{"compound": "orthorhombic Al₅Cu", "space_group": "Pmmm", "method": "LDA", "density of states within about 0.2 eV of the Fermi energy [states/eV per atom]": 0.342}
{"compound": "La3RhNi2Sn3", "space_group": "P-62m", "system": "(10-10) surface, 6.4 Å film", "method": "r2SCAN", "density of states within about 0.2 eV of the Fermi energy [states/eV per atom]": 0.692}
{"compound": "tetragonal Ag₄Sc", "space_group": "I4/m", "system": "(110) surface plane, 9.2 Å film", "method": "MVS", "density of states within about 0.2 eV of the Fermi energy [states/eV per atom]": 0.598}
{"compound": "trigonal Co₂Mo₃NiSi₃", "space_group": "P3m1", "system": "(11-20) surface plane, 7.6 Å film", "method": "PBEsol", "density of states within about 0.2 eV of the Fermi energy [states/eV per atom]": 0.789}
{"compound": "tetragonal Ni₂SnU₂", "space_group": "P4/mbm", "method": "r²SCAN+SOC", "density of states within about 0.2 eV of the Fermi energy [states/eV per atom]": 1.228, "maximum site-projected spin moment [μB]": 1.057, "magnitude of the largest atomic orbital magnetic moment [μB]": 0.554}
{"compound": "tetragonal Co₂Fe₃", "space_group": "I4/mmm", "method": "HISS", "density of states within about 0.2 eV of the Fermi energy [states/eV per atom]": 0.178, "spin polarization ratio near the Fermi energy [%]": 14.48, "maximum site-projected spin moment [μB]": 3.335}
{"compound": "monoclinic HfS₆TaZr", "space_group": "Cm", "system": "ultrathin sheet, 2 layers", "method": "TASK", "density of states within about 0.2 eV of the Fermi energy [states/eV per atom]": 0.290}
{"compound": "tetragonal CoSiSr", "space_group": "P4/nmm", "method": "r2SCAN", "density of states within about 0.2 eV of the Fermi energy [states/eV per atom]": 0.521}
{"compound": "cubic FeMoTa₂", "space_group": "Fm-3m", "system": "(110) surface plane, 8.8 Å film", "method": "MGGAC", "density of states within about 0.2 eV of the Fermi energy [states/eV per atom]": 0.723}
{"compound": "orthorhombic IrLa₄Ru", "space_group": "Cmmm", "system": "(100) surface plane, 4.7 Å film", "method": "HSE06", "remark": "doubtful", "density of states within about 0.2 eV of the Fermi energy [states/eV per atom]": 0.775}
{"compound": "Zr4PtCu", "space_group": "P4/mmm", "system": "(110) surface, 4.6 Å film", "method": "optB88-vdW", "density of states within about 0.2 eV of the Fermi energy [states/eV per atom]": 1.288}
{"compound": "tetragonal C₂HfN₂Ti₃", "space_group": "P4mm", "system": "(110) surface plane, 10.9 Å film", "method": "MS1", "density of states within about 0.2 eV of the Fermi energy [states/eV per atom]": 0.259}
{"compound": "tetragonal InPu", "space_group": "P4/mmm", "method": "TM", "density of states within about 0.2 eV of the Fermi energy [states/eV per atom]": 2.120, "avg. Fermi velocity vF [10⁵ m/s]": 1.825, "spin polarization ratio near the Fermi energy [%]": 80.93, "maximum site-projected spin moment [μB]": 5.512}
{"compound": "hexagonal GeInN₂Ti₄", "space_group": "P-6m2", "method": "HSE06", "density of states within about 0.2 eV of the Fermi energy [states/eV per atom]": 0.391}
{"compound": "monoclinic Mo₂S₃Se₃V", "space_group": "Cm", "system": "ultrathin sheet, 2 layers", "method": "r²SCAN+D3(BJ)", "density of states within about 0.2 eV of the Fermi energy [states/eV per atom]": 0.402}
{"compound": "cubic plutonium monotelluride", "space_group": "Fm-3m", "method": "mBEEF", "density of states within about 0.2 eV of the Fermi energy [states/eV per atom]": 2.660, "avg. Fermi velocity vF [10⁵ m/s]": 0.594, "spin polarization ratio near the Fermi energy [%]": 98.33, "maximum site-projected spin moment [μB]": 5.713}
{"compound": "Y3RhGa3Sn2", "space_group": "P-62m", "system": "(10-10) surface, 6.2 Å film", "method": "N12", "remark": "doubtful", "density of states within about 0.2 eV of the Fermi energy [states/eV per atom]": 0.634}
{"compound": "orthorhombic Nb₃Ru", "space_group": "Immm", "system": "(100) surface plane, 9.6 Å film", "method": "PBEsol", "density of states within about 0.2 eV of the Fermi energy [states/eV per atom]": 0.977}
{"compound": "Mo₄Nb", "system": "slab model of the (010) surface, about 9 Å thick ({110} on the underlying cubic axes), with Re for the outermost Mo", "method": "LDA", "density of states within about 0.2 eV of the Fermi energy [states/eV per atom]": 0.868}
{"compound": "monoclinic MoTa₅", "space_group": "C2/m", "method": "HSE12", "density of states within about 0.2 eV of the Fermi energy [states/eV per atom]": 0.825}
{"compound": "PdCuSn", "space_group": "I4/mmm", "system": "(001) surface, 20.3 Å film", "method": "optB86b-vdW", "remark": "doubtful", "density of states within about 0.2 eV of the Fermi energy [states/eV per atom]": 0.443}
{"compound": "monoclinic Se₄SnZr", "space_group": "C2/m", "system": "ultrathin sheet, 1 layer", "method": "rev-vdW-DF2", "density of states within about 0.2 eV of the Fermi energy [states/eV per atom]": 0.217}
{"compound": "monoclinic Ga₄Mg₂Y", "space_group": "C2/c", "system": "(001) surface plane, 14.4 Å film", "method": "HSE06", "density of states within about 0.2 eV of the Fermi energy [states/eV per atom]": 0.338}
{"compound": "trigonal PtSbSe", "space_group": "P3m1", "system": "(11-20) surface plane, 11.7 Å film", "method": "r²SCAN+SOC", "density of states within about 0.2 eV of the Fermi energy [states/eV per atom]": 0.257}
{"compound": "tetragonal Mg₂Rh", "space_group": "I4/mmm", "system": "(110) surface plane, 8.9 Å film", "method": "r2SCAN", "remark": "doubtful", "density of states within about 0.2 eV of the Fermi energy [states/eV per atom]": 0.445}
{"compound": "tetragonal Ge₂LaMnPd", "space_group": "I-4m2", "system": "(100) surface plane, 6.4 Å film", "method": "HSE06", "density of states within about 0.2 eV of the Fermi energy [states/eV per atom]": 0.396, "spin polarization ratio near the Fermi energy [%]": 24.26, "maximum site-projected spin moment [μB]": 4.136}
{"compound": "Sr2Rh3Sb4", "space_group": "Fmmm", "method": "r2SCAN", "density of states within about 0.2 eV of the Fermi energy [states/eV per atom]": 0.580}
{"compound": "trigonal Ga₂Mn₂Se₅", "space_group": "P-3m1", "system": "ultrathin sheet, 1 layer", "method": "r²SCAN+SOC", "remark": "not the ground state", "density of states within about 0.2 eV of the Fermi energy [states/eV per atom]": 0.047, "maximum site-projected spin moment [μB]": 4.438, "magnitude of the largest atomic orbital magnetic moment [μB]": 0.008}
{"compound": "tetragonal CuInPt₂", "space_group": "I4/mmm", "method": "r²SCAN+SOC", "density of states within about 0.2 eV of the Fermi energy [states/eV per atom]": 0.277, "avg. Fermi velocity vF [10⁵ m/s]": 9.359}
{"compound": "cubic AlMgNi₂", "space_group": "Fm-3m", "system": "(110) surface plane, 10.3 Å film", "method": "mBEEF", "density of states within about 0.2 eV of the Fermi energy [states/eV per atom]": 0.538}
{"compound": "Hf6C5O", "space_group": "C2/m", "system": "(010) surface, 4.9 Å film", "method": "HSE06", "density of states within about 0.2 eV of the Fermi energy [states/eV per atom]": 0.443}
{"compound": "monoclinic AuCaGa", "space_group": "C2/m", "method": "SCAN+rVV10", "density of states within about 0.2 eV of the Fermi energy [states/eV per atom]": 0.440}